Calculated properties

When the (F_i–F_i) defect complex in ZnGaInO4 [P2/m] (with its cations ordered, net spin 0 μB at charge 0 and 1 μB at charge -1, in a metastable form at charge 0) is calculated with HSE06 (remark: a lower electronic state was found; it has rearranged away from the named sites; one charge is never the lowest (negative U); one vibration describes it poorly; such barriers missed their lab check, and real ones can be far lower), the classical electron-capture energy barrier from the crossing of the configuration-coordinate curves, initial charge 0 is 1.76 eV and the classical thermal barrier for hole capture from the 1D configuration-coordinate model, starting charge state -1 is 0.48 eV.

We ran r2SCAN+rVV10 on polar orthorhombic Hf0.5Zr0.5O2 (space group Pca2_1) with 9.38% of the cations replaced by Al and 9.38% by V (stress-free, one quasi-random Hf13Zr13Al3V3O64 cell) and found that its CN_eff(Al) is 4.9, its d_mean(Al), bond length is 1.909 Å, its CN_eff(Hf) is 6.2, its d_mean(Hf), bond length is 2.106 Å, its CN_eff(Zr) is 6.4 and its d_mean(Zr), bond length is 2.125 Å.

We ran PBE0-D3(BJ)//ωB97X-D3(BJ) on TaI5 + H2O2 → Ta(OOH)I4 + HI (gas-phase protonolysis) (remark: the same calculation in ωB97M-V missed its lab check on transition metals' reaction enthalpies) and found that its ΔHr(T = 298 K) is -23.1 kJ mol⁻¹.

When an intermediate of the gas-phase ligand exchange Cu(dmap)2 + SiH2Cl2 → CuH(dmap) + SiHCl2OCH(CH2N(CH3)2)(CH3) (doublet, with both the old and the new bonds; dmap: 1-dimethylamino-2-propoxide) is calculated with r2SCAN-D4//ωB97X-D3(BJ) (remark: not checked against measurements), the enthalpy relative to the separated reactants at 298 K is -49.0 kJ mol⁻¹.

When an I atom (bonded to Si of the surface; accepting an H bond from O) of reacted HI (split into I (on Si) and H (on Si)) on Si(100)-(2×1):H,OH with one of each on every dimer and all OH along the same edge of the row (coverage 0.85 per nm²) is calculated with r2SCAN ΔSCF on r2SCAN+rVV10 geometries (remark: not checked against measurements; the surface is metastable, as it has a lower form; other products may be lower), the I 3d5/2 BE shift (reference: I attached to H in HI vapor) is -3.31 eV, the initial-state contribution to the I 3d5/2 core-level shift relative to I bonded to H in gas-phase HI is -0.61 eV and the I 3d5/2 core-level shift minus its initial-state part, relative to I bonded to H in gas-phase HI is -2.70 eV.

We ran HISS on the (Al_Si–F_i) defect complex in α-quartz SiO2 [P3221] (net spin 0 μB at charge 0 and 1 μB at charge -1) (remark: the same atoms are lower as another defect; a lower electronic state was found; such values missed their lab check) and found that its energy released on relaxing charge state 0 from the equilibrium geometry of charge state -1 to its own is 3.73 eV and its energy released on relaxing charge state -1 from the equilibrium geometry of charge state 0 to its own is 5.34 eV.

When the etch reaction ScF3(s) + CH3SH(g) → ScF2(SCH3)(g) + HF(g) of bulk solid phase of ScF3 [Pm-3m] is calculated with rev-vdW-DF2//r2SCAN+rVV10 (remark: only r2SCAN+rVV10 has a lab check's verdict), the overall reaction energy, normalized per atom removed is 4.19 eV.

When a neutral Sn atom on Si's site in 2×1 reconstructed (001) surface of 3C-SiC covered with H (1.52 nm² cell) is calculated with r2SCAN+rVV10 (remark: this method missed its lab check), the energy change on moving the atom from the ninth layer to the top layer is -1.42 eV, the E_seg(9→3), inter-row site, negative = favourable is -0.20 eV and the energy of the atom in the third layer under a dimer row relative to the ninth layer is -0.03 eV.